DFT results

compound & case & functional & remark & result \\
\hline
Pca2₁ ZrO$_2$ & single-domain (111) epitaxial film at +1% in-plane biaxial strain, 1 ∥ long axis, 3 ∥ polarization defined relative to the fluorite phase & r²SCAN & not checked against measurements & elastic modulus C11 318 GPa; elastic modulus C22 379 GPa; elastic modulus C33 376 GPa; elastic modulus C23 120 GPa; elastic modulus C13 88 GPa; elastic modulus C12 116 GPa \\
Mg-Ti co-doped wurtzite GaN with 12.5% Mg and 12.5% Ti on the cation sites & no applied stress, one SQS realization with cell contents Ga$_{36}$Mg$_6$Ti$_6$N$_{48}$, uniformly poled (one domain) & HSE & not checked against measurements & elastic modulus C11 320 GPa; elastic modulus C12 132 GPa; elastic modulus C13 106 GPa; elastic modulus C33 311 GPa; elastic modulus C44 88 GPa \\
wurtzite GaN with Sc on 16.7% of the cation sites & (0001) film at +1% biaxial strain, one quasi-random Ga40Sc8N48 cell, single domain & r²SCAN & not checked against measurements & elastic modulus C11 303 GPa; elastic modulus C12 124 GPa; elastic modulus C13 108 GPa; elastic modulus C33 288 GPa; elastic modulus C44 88 GPa \\
wurtzite AlN with Sc on 41.7% of the cation sites & (0001) film at 0% biaxial strain, one quasi-random Al28Sc20N48 cell, single domain & GGA-PBEsol & not checked against measurements & elastic modulus C11 284 GPa; elastic modulus C12 153 GPa; elastic modulus C13 138 GPa; elastic modulus C33 142 GPa; elastic modulus C44 100 GPa \\
Ca-doped wurtzite ZnO with Ca on 41.7% of cation sites & no applied stress, one SQS realization with cell contents Zn$_{28}$Ca$_{20}$O$_{48}$, uniformly poled (one domain) & r²SCAN+rVV10 & not checked against measurements & elastic modulus C11 155 GPa; elastic modulus C12 113 GPa; elastic modulus C13 94 GPa; elastic modulus C33 95 GPa; elastic modulus C44 40 GPa \\
polar orthorhombic Hf$_{0.5}$Zr$_{0.5}$O$_2$ (space group 29) with a cation-site Ge fraction of 6.25% & (001) film with ε$_{xx}$ = ε$_{yy}$ = -2% in the film plane, one quasirandom Hf$_{15}$Zr$_{15}$Ge$_2$O$_{64}$ supercell, monodomain, index 1 for the long axis, index 3 for the polarization direction relative to fluorite & r²SCAN & not checked against measurements & elastic modulus C11 390 GPa; elastic modulus C22 401 GPa; elastic modulus C33 421 GPa; elastic modulus C23 149 GPa; elastic modulus C13 116 GPa; elastic modulus C12 168 GPa \\
polar orthorhombic (Pca21) HfO2 with Si on 3.12% of the cation sites and uncompensated vacancies on 3.12% of the O sites & stress-free, one quasi-random Hf31SiO62 cell, single domain, axis 1 the long one and 3 along the polarization as counted from fluorite & HSE & not checked against measurements & elastic modulus C11 352 GPa; elastic modulus C22 394 GPa; elastic modulus C33 386 GPa; elastic modulus C23 129 GPa; elastic modulus C13 99 GPa; elastic modulus C12 132 GPa \\
Si-doped wurtzite ZnO with Si on 4.17% of cation sites and charge-compensating vacancies on 4.17% of cation sites & no applied stress, one SQS realization with cell contents Zn$_{44}$Si$_2$O$_{48}$, uniformly poled (one domain) & r²SCAN+rVV10 & not checked against measurements & elastic modulus C11 185 GPa; elastic modulus C12 111 GPa; elastic modulus C13 98 GPa; elastic modulus C33 197 GPa; elastic modulus C44 34 GPa \\
polar Pca2₁ HfO$_2$ with cation-site fractions of 12.5% Sc and 12.5% Ta & zero external stress, one Hf$_{24}$Sc$_4$Ta$_4$O$_{64}$ SQS supercell, one domain, index 1 for the long axis and 3 for the polar axis, pointing along P relative to fluorite & GGA-PBEsol & not checked against measurements & elastic modulus C11 371 GPa; elastic modulus C22 389 GPa; elastic modulus C33 380 GPa; elastic modulus C23 127 GPa; elastic modulus C13 108 GPa; elastic modulus C12 143 GPa \\
polar orthorhombic (Pca21) Hf0.5Zr0.5O2 with Al on 6.25% of the cation sites, Gd on 6.25% of the cation sites and compensating vacancies on 3.12% of the O sites & stress-free, one quasi-random Hf14Zr14Al2Gd2O62 cell, single domain, axis 1 the long one and 3 along the polarization as counted from fluorite & r²SCAN & not checked against measurements & elastic modulus C11 307 GPa; elastic modulus C22 377 GPa; elastic modulus C33 366 GPa; elastic modulus C23 130 GPa; elastic modulus C13 114 GPa; elastic modulus C12 138 GPa \\
Be-Si co-doped wurtzite GaN with 25% Be and 25% Si on the cation sites & no applied stress, one SQS realization with cell contents Ga$_{24}$Be$_{12}$Si$_{12}$N$_{48}$, uniformly poled (one domain) & r²SCAN & not checked against measurements & elastic modulus C11 382 GPa; elastic modulus C12 117 GPa; elastic modulus C13 95 GPa; elastic modulus C33 421 GPa; elastic modulus C44 116 GPa \\
polar orthorhombic ZrO$_2$ (space group 29) with a cation-site Ce fraction of 6.25% & (111) film with ε$_{xx}$ = ε$_{yy}$ = -3% in the film plane, one quasirandom Zr$_{30}$Ce$_2$O$_{64}$ supercell, monodomain, index 1 for the long axis, index 3 for the polarization direction relative to fluorite & r²SCAN & not checked against measurements & elastic modulus C11 404 GPa; elastic modulus C22 400 GPa; elastic modulus C33 382 GPa; elastic modulus C23 138 GPa; elastic modulus C13 138 GPa; elastic modulus C12 173 GPa \\
B-Y co-doped wurtzite AlN with 4.17% B and 4.17% Y on the cation sites & no applied stress, one SQS realization with cell contents Al$_{44}$B$_2$Y$_2$N$_{48}$, uniformly poled (one domain) & DFT-LDA & not checked against measurements & elastic modulus C11 373 GPa; elastic modulus C12 145 GPa; elastic modulus C13 121 GPa; elastic modulus C33 353 GPa; elastic modulus C44 108 GPa \\
polar orthorhombic Hf$_{0.5}$Zr$_{0.5}$O$_2$ (space group 29) with a cation-site Ce fraction of 6.25% & (001) film with ε$_{xx}$ = ε$_{yy}$ = +1% in the film plane, one quasirandom Hf$_{15}$Zr$_{15}$Ce$_2$O$_{64}$ supercell, monodomain, index 1 for the long axis, index 3 for the polarization direction relative to fluorite & GGA-PBEsol & not checked against measurements & elastic modulus C11 317 GPa; elastic modulus C22 369 GPa; elastic modulus C33 353 GPa; elastic modulus C23 121 GPa; elastic modulus C13 99 GPa; elastic modulus C12 119 GPa \\
polar orthorhombic (Pca21) ZrO2 with Gd on 6.25% of the cation sites, Ge on 3.12% of the cation sites and compensating vacancies on 1.56% of the O sites & stress-free, one quasi-random Zr29Gd2GeO63 cell, single domain, axis 1 the long one and 3 along the polarization as counted from fluorite & DFT-LDA & not checked against measurements & elastic modulus C11 342 GPa; elastic modulus C22 388 GPa; elastic modulus C33 378 GPa; elastic modulus C23 134 GPa; elastic modulus C13 120 GPa; elastic modulus C12 149 GPa \\
Zn-Hf co-doped wurtzite Al$_{0.67}$Sc$_{0.33}$N with 2.08% Zn and 2.08% Hf on the cation sites & no applied stress, one SQS realization with cell contents Al$_{30}$Sc$_{16}$HfZnN$_{48}$, uniformly poled (one domain) & r²SCAN+rVV10 & not checked against measurements & elastic modulus C11 306 GPa; elastic modulus C12 152 GPa; elastic modulus C13 134 GPa; elastic modulus C33 202 GPa; elastic modulus C44 101 GPa \\
polar Pca2₁ Hf$_{0.5}$Zr$_{0.5}$O$_2$ containing Tm on 18.8% of cation sites together with compensating O-site vacancies on 4.69% of O sites & zero external stress, one Hf$_{13}$Zr$_{13}$Tm$_6$O$_{61}$ SQS supercell, one domain, index 1 for the long axis and 3 for the polar axis, pointing along P relative to fluorite & r²SCAN & not checked against measurements; the polar phase is strongly distorted & elastic modulus C11 345 GPa; elastic modulus C22 383 GPa; elastic modulus C33 384 GPa; elastic modulus C23 132 GPa; elastic modulus C13 113 GPa; elastic modulus C12 132 GPa \\
wurtzite Al0.75Sc0.25N with La on 4.17% of the cation sites & stress-free, one quasi-random Al34Sc12La2N48 cell, single domain & r²SCAN & not checked against measurements & elastic modulus C11 302 GPa; elastic modulus C12 140 GPa; elastic modulus C13 121 GPa; elastic modulus C33 253 GPa; elastic modulus C44 93 GPa \\
wurtzite-type Al$_{0.67}$Sc$_{0.33}$N doped with hafnium on 2.08% of the cation sites and carbon on 2.08% of the anion sites & no applied stress, one SQS realization with cell contents Al$_{31}$Sc$_{16}$HfCN$_{47}$, uniformly poled (one domain) & DFT-LDA & not checked against measurements & elastic modulus C11 307 GPa; elastic modulus C12 164 GPa; elastic modulus C13 141 GPa; elastic modulus C33 175 GPa; elastic modulus C44 107 GPa \\
Ga-Gd co-doped wurtzite AlN with 12.5% Ga and 12.5% Gd on the cation sites & no applied stress, one SQS realization with cell contents Al$_{36}$Ga$_6$Gd$_6$N$_{48}$, uniformly poled (one domain) & r²SCAN & not checked against measurements & elastic modulus C11 321 GPa; elastic modulus C12 131 GPa; elastic modulus C13 113 GPa; elastic modulus C33 312 GPa; elastic modulus C44 93 GPa \\
La-doped wurtzite GaN with La on 16.7% of cation sites & (0001) film, -1% biaxial strain, one Ga$_{40}$La$_8$N$_{48}$ SQS, single-domain & DFT-LDA & not checked against measurements & elastic modulus C11 273 GPa; elastic modulus C12 142 GPa; elastic modulus C13 113 GPa; elastic modulus C33 298 GPa; elastic modulus C44 62 GPa \\
B-doped wurtzite AlN with B on 8.33% of cation sites & (0001) film, -1% biaxial strain, one Al$_{44}$B$_4$N$_{48}$ SQS, single-domain & r²SCAN+rVV10 & not checked against measurements & elastic modulus C11 446 GPa; elastic modulus C12 160 GPa; elastic modulus C13 114 GPa; elastic modulus C33 423 GPa; elastic modulus C44 124 GPa \\
orthorhombic HfO$_2$ (Pca21, No. 29) with 6.25% of its cations replaced by Al, one (001) cation plane being filled before the adjacent one is started, and 1.56% of its O sites left vacant to balance the charge & zero external stress, Hf$_{30}$Al$_2$O$_{63}$ periodic cell, one domain, index 1 for the long axis and 3 for the polar axis, pointing along P relative to fluorite & r²SCAN+rVV10 & not checked against measurements & elastic modulus C11 354 GPa; elastic modulus C22 402 GPa; elastic modulus C33 403 GPa; elastic modulus C23 131 GPa; elastic modulus C13 102 GPa; elastic modulus C12 136 GPa \\
polar Pca2₁ ZrO$_2$ with cation-site fractions of 12.5% Lu and 12.5% Ta & zero external stress, one Zr$_{24}$Lu$_4$Ta$_4$O$_{64}$ SQS supercell, one domain, index 1 for the long axis and 3 for the polar axis, pointing along P relative to fluorite & HSE & not checked against measurements & elastic modulus C11 312 GPa; elastic modulus C22 386 GPa; elastic modulus C33 378 GPa; elastic modulus C23 123 GPa; elastic modulus C13 86 GPa; elastic modulus C12 118 GPa \\
charge-compensated La/Gd co-doped polar orthorhombic ZrO$_2$ (Pca2_1) with La on 3.12% and Gd on 3.12% of cation sites and vacancies on 1.56% of O sites & zero external stress, one Zr$_{30}$LaGdO$_{63}$ SQS supercell, one domain, index 1 for the long axis and 3 for the polar axis, pointing along P relative to fluorite & r²SCAN & not checked against measurements & elastic modulus C11 335 GPa; elastic modulus C22 355 GPa; elastic modulus C33 357 GPa; elastic modulus C23 116 GPa; elastic modulus C13 100 GPa; elastic modulus C12 128 GPa \\
Ca-doped wurtzite ZnS with Ca on 16.7% of cation sites & no applied stress, one SQS realization with cell contents Zn$_{40}$Ca$_8$S$_{48}$, uniformly poled (one domain) & GGA-PBEsol & not checked against measurements & elastic modulus C11 95 GPa; elastic modulus C12 54 GPa; elastic modulus C13 47 GPa; elastic modulus C33 85 GPa; elastic modulus C44 21 GPa \\
polar Pca2₁ HfO$_2$ with cation-site fractions of 6.25% Al and 6.25% Nb & (001) film with ε$_{xx}$ = ε$_{yy}$ = -2% in the film plane, one quasirandom Hf$_{28}$Al$_2$Nb$_2$O$_{64}$ supercell, monodomain, index 1 for the long axis, index 3 for the polarization direction relative to fluorite & r²SCAN+rVV10 & not checked against measurements & elastic modulus C11 455 GPa; elastic modulus C22 413 GPa; elastic modulus C33 424 GPa; elastic modulus C23 154 GPa; elastic modulus C13 134 GPa; elastic modulus C12 193 GPa \\
La-doped wurtzite GaN with La on 33.3% of cation sites & (0001) film, +2% biaxial strain, one Ga$_{32}$La$_{16}$N$_{48}$ SQS, single-domain & r²SCAN+rVV10 & not checked against measurements & elastic modulus C11 167 GPa; elastic modulus C12 96 GPa; elastic modulus C13 96 GPa; elastic modulus C33 177 GPa; elastic modulus C44 41 GPa \\
polar Pca2₁ HfO$_2$ with cation-site fractions of 3.12% Si and 3.12% Sn & zero external stress, one Hf$_{30}$SiSnO$_{64}$ SQS supercell, one domain, index 1 for the long axis and 3 for the polar axis, pointing along P relative to fluorite & r²SCAN & not checked against measurements & elastic modulus C11 290 GPa; elastic modulus C22 381 GPa; elastic modulus C33 388 GPa; elastic modulus C23 122 GPa; elastic modulus C13 73 GPa; elastic modulus C12 105 GPa \\
wurtzite AlN with Y on 8.33% of the cation sites & stress-free, one quasi-random Al44Y4N48 cell, single domain & GGA-PBEsol & not checked against measurements & elastic modulus C11 334 GPa; elastic modulus C12 138 GPa; elastic modulus C13 115 GPa; elastic modulus C33 301 GPa; elastic modulus C44 100 GPa \\
polar orthorhombic HfO$_2$ (space group 29) with a cation-site Sn fraction of 3.12% & zero external stress, one Hf$_{31}$SnO$_{64}$ SQS supercell, one domain, index 1 for the long axis and 3 for the polar axis, pointing along P relative to fluorite & HSE & not checked against measurements & elastic modulus C11 354 GPa; elastic modulus C22 419 GPa; elastic modulus C33 409 GPa; elastic modulus C23 129 GPa; elastic modulus C13 93 GPa; elastic modulus C12 134 GPa \\
polar Pca2₁ HfO$_2$ containing La on 6.25% of cation sites together with compensating O-site vacancies on 1.56% of O sites & (001) film with ε$_{xx}$ = ε$_{yy}$ = +1% in the film plane, one quasirandom Hf$_{30}$La$_2$O$_{63}$ supercell, monodomain, index 1 for the long axis, index 3 for the polarization direction relative to fluorite & r²SCAN & not checked against measurements & elastic modulus C11 274 GPa; elastic modulus C22 361 GPa; elastic modulus C33 361 GPa; elastic modulus C23 114 GPa; elastic modulus C13 79 GPa; elastic modulus C12 97 GPa \\